Simulation summary

Task: estimate the HSE06 ΔSCF on r2SCAN+rVV10 geometries result for a surface Al atom (bonded to F and 3 N; 1.8 Å below the adsorbate-free surface's top heavy atom; Al-F 1.66 Å, Al-N 1.87 to 1.90 Å; one of 2 alike) beside intact adsorbed AlCl3 on F-covered AlN(0001) (3 F per 4 topmost Al) (surface coverage 1.00 nm⁻²) (remark: its lab check passed, but had no case like this; the slab has an unscreened polarization field; partly dissociated, with a bond stretched by over 18%; the slab's own field lowers the top's lines by roughly 0.55 eV against the substrate's; at best metastable, as a reacted form is lower; a bond of the surface opens).
Answer: XPS chemical shift of Al 2p3/2 from the substrate component -0.48 eV

Task: estimate the r2SCAN ΔSCF on r2SCAN+rVV10 geometries result for an Al atom (in C2H6AlO; bonded to O and C, and to 2 O of the surface) of the adsorbed product of the step O-AlMe2* + H2O2 → O-AlMe(OMe)* + H2O (earlier: AlMe3 monomer binds at O-H and loses Me as CH4) on hydroxyl-terminated α-Al2O3(0001) at a bridging OH coverage of 15.3 nm⁻² (surface coverage 0.73 nm⁻²) (remark: its lab check passed, but had no case like this; the product may have lower forms).
Answer: XPS chemical shift of Al 2p3/2 from the substrate component -0.02 eV, ΔBE_initial(Al 2p3/2) vs. substrate peak -0.35 eV and relaxation contribution to the Al 2p3/2 chemical shift with respect to the substrate peak 0.33 eV